Calculated properties

Calculations on the etch step (*N)3Si(NH2) + HF(g) + NH3(g) → (*N)3SiF + NH3(g) + NH3(g) (HF replacing NH2, with NH3 as the proton's relay) on amorphous Si3N4 with 4.3 NH2 and 4.3 NH per nm² (at the Si that starts bonded to N at 1.73, N at 1.73, N at 1.79 and N at 1.79 Å, whose 1.73 Å bond breaks, 1.16 nm² cell) with HSE06-D3(BJ)//r²SCAN+rVV10 (remark: not checked against measurements; a proton is already shared or passed in the adsorbed state; one patch of a glass that a learned potential made; one site of one small amorphous model; the surface is metastable, as it has a lower form) yield an energy change on co-adsorbing the two unreacted molecules (negative means bound) of -1.47 eV.
Calculations on the reaction O-WCl4* + H2O + H2O → O-WCl3(OH)* + HCl + H2O (co-reactant's ligand exchange; following O-H* + WCl5 → O-WCl4* + HCl; the grafted W is bonded to one O and one OH of the surface) on α-cristobalite SiO₂(101) terminated by 4.9 non-geminal single silanol groups per nm² (1.63 nm² cell) with r²SCAN+rVV10 (remark: not checked against measurements) yield a co-adsorption energy of the two molecules in the initial state, with negative values meaning binding of -2.13 eV, a reaction energy from separated reactants to separated products of 0.14 eV, a reaction energy at the most stable site found, from separated reactants to separated products of -0.11 eV, an energy change from separated reactants to products still adsorbed on the surface of -0.82 eV and a desorption energy E_des of both volatile products of 0.96 eV.
With HSE06-D3(BJ)//r²SCAN+rVV10 with a CCSD(T) cluster correction, we obtain for the etch step (*Ge)SiH2(OH) + HF(g) + H2O(g) → *GeH + H2O(g) + SiH2F(OH)(g) (HF breaking the last Si-Ge back bond, with H2O as the proton's relay) on slab of Ge(111) whose top-layer atoms are each capped with one H (1.25 nm² cell) (remark: not checked against measurements) an energy change on co-adsorbing the two unreacted molecules (negative means bound) of -0.80 eV, a reaction energy from separated reactants to separated products of -1.08 eV, a relative energy of the adsorbed product state (separated reactants = 0) of -1.52 eV and a combined desorption energy of the two volatile products of 0.44 eV.